DFT results

GeLaPt (I41md, No. 109) | DFT (r2SCAN) | formation energy: -1.21 eV per atom
Rh5Cu3 (R-3m) | DFT (r2SCAN) | density: 11.23 g/cm³ | energy above competing phases: 32 meV/atom | states at Fermi level: 0.89 per eV per atom
NNiSr (P42/mmc, No. 131), treated as non-magnetic | DFT (r2SCAN) | formation energy: -0.64 eV per atom
Ca2HgN2 (I4/mmm), neutral N vacancy, N-rich | r2SCAN+rVV10 | formation energy: 0.32 eV
Ba2EuPt2 (P-3m1, No. 164) | DFT-PBE | formation energy: -0.73 eV per atom
Si: silicon with 2 C and 1 Ni added, and 1 Si removed, structure 7ec947 | PBEsol | energy from the start: 0.94 eV
Ba3Nd8O20PbPd4 (P1, No. 1) | DFT (r2SCAN) (remark: 4f moments left out) | magnetic moment: 0.00 μB per atom
NaAg2TaS4 (I-42m) | r2SCAN+rVV10 | density: 5.34 g/cm³ | energy above competing phases: 20 meV/atom | cohesive energy: 4.31 eV/atom
fcc protactinium | DFT-PBE | density: 15.18 g/cm³ | cohesive energy: 6.96 eV/atom | states at Fermi level: 1.721 per eV per atom; vs expt.: Pa (I4/mmm): cohesive energy = 563 kJ/mol (standard enthalpy of atomization); Pa (body-centred tetragonal, I4/mmm): density = 15.37 g/cm³ (293 K, X-ray)
LiO2RbZn (C2/m, No. 12) | hybrid DFT (HSE06) | theoretical band gap: 3.87 eV
AcCa2Cu2Si2 (C2/m, No. 12) | DFT (r2SCAN) | formation energy: -0.46 eV per atom
GdPd (Cmcm, No. 63) | DFT (r2SCAN) (remark: the magnetic order is undecided) | magnetic moment: 3.71 μB per atom
HfAsSe (P4/nmm) | r2SCAN+rVV10 | volume: 19.3 Å³ per atom
LiMgNaSe2 (P3m1, No. 156) | r2SCAN+U ΔSCF | Stokes shift of Eu²⁺: 0.18 eV | depth of Eu²⁺'s 5d level below the conduction band: 0.16 eV
CaRu2B2 (Fddd) | DFT (r2SCAN) | density: 6.06 g/cm³ | energy above competing phases: 18 meV/atom | cohesive energy: 5.81 eV/atom | states at Fermi level: 0.51 per eV per atom
GaNiZr(0001) slab (P-62m, No. 189), treated as non-magnetic | DFT (r2SCAN) | surface energy: 2.14 J/m²